optB88-vdW run on Li2PtGa (F-43m) finished: density of states within about 0.2 eV of the Fermi level = 0.347 states/eV per atom, mean Fermi velocity = 8.437 10⁵ m/s
hybrid DFT (HSE06) run on CaMgLaGa (F-43m) finished: density of states within about 0.2 eV of the Fermi level = 0.416 states/eV per atom, mean Fermi velocity = 4.442 10⁵ m/s
r²SCAN+SOC run on RuLiZn2 (P4/mmm) finished: density of states within about 0.2 eV of the Fermi level = 0.385 states/eV per atom
hybrid DFT (HSE06) run on ZrHfRu (I4mm) finished: density of states within about 0.2 eV of the Fermi level = 0.728 states/eV per atom, mean Fermi velocity = 4.252 10⁵ m/s
DFT (PBEsol) run on NaRbKAs (F-43m) finished: density of states within about 0.2 eV of the Fermi level = 0.957 states/eV per atom, mean Fermi velocity = 0.766 10⁵ m/s
DFT (LDA) run on Sc2InAlC (P4/mmm) finished: density of states within about 0.2 eV of the Fermi level = 0.181 states/eV per atom
DFT (r2SCAN) run on ZnLi3 (I4/mmm) finished: density of states within about 0.2 eV of the Fermi level = 0.367 states/eV per atom, mean Fermi velocity = 8.928 10⁵ m/s, Drude plasma energy (mean over directions) = 7.042 eV, Drude plasma energy (in the basal plane) = 7.072 eV, Drude plasma energy (along c) = 6.982 eV, resistivity times mean free path, ρλ (mean over directions) = 9.332 10⁻¹⁶ Ω m²
DFT (r2SCAN) run on Cu3In4 (Cmmm), on the lattice of Rh3In4 finished: density of states within about 0.2 eV of the Fermi level = 0.310 states/eV per atom
DFT (r2SCAN) run on LaNiAl (P-62m) finished: density of states within about 0.2 eV of the Fermi level = 0.723 states/eV per atom
vdW-DF2 run on PtPdAgIn (Pmmm) finished: density of states within about 0.2 eV of the Fermi level = 0.237 states/eV per atom, mean Fermi velocity = 5.412 10⁵ m/s
DFT (r2SCAN) run on Ti2NbSi2 (P4/mbm), +3% uniaxial strain along [110] finished: density of states within about 0.2 eV of the Fermi level = 0.448 states/eV per atom, energy relative to the unstrained cell = 11.54 meV/atom, uniaxial stress, positive in tension = 7.778 GPa
DFT (PBEsol) run on InSn (P4/mmm), at 4 GPa finished: density of states within about 0.2 eV of the Fermi level = 0.478 states/eV per atom, mean Fermi velocity = 12.27 10⁵ m/s
DFT (r2SCAN) run on MgYCu2Si2 (P-3m1) finished: density of states within about 0.2 eV of the Fermi level = 0.345 states/eV per atom, Drude plasma energy (mean over directions) = 4.973 eV, Drude plasma energy (in the basal plane) = 4.759 eV, Drude plasma energy (along c) = 5.374 eV, resistivity times mean free path, ρλ (mean over directions) = 14.07 10⁻¹⁶ Ω m², resistivity times mean free path, ρλ (in the basal plane) = 15.44 10⁻¹⁶ Ω m²
LAK run on Ta2Pb (Cmcm) finished: density of states within about 0.2 eV of the Fermi level = 0.413 states/eV per atom
r²SCAN+rVV10 run on Pt2Au3 (R-3m), -2% biaxial strain in the (0001) plane finished: density of states within about 0.2 eV of the Fermi level = 0.413 states/eV per atom
MS2 run on L12 NbRh3 finished: density of states within about 0.2 eV of the Fermi level = 0.465 states/eV per atom, mean Fermi velocity = 5.747 10⁵ m/s